Calculated properties

Formula; Space group; Method; Result
In3Ga3WO12; R3, No. 146; revTPSS; harmonic mean of the directional hole effective masses 5.452 m0
BaSrHfZrO6; Pmmm; DFT-HSE06; calculated energy gap 4.9 eV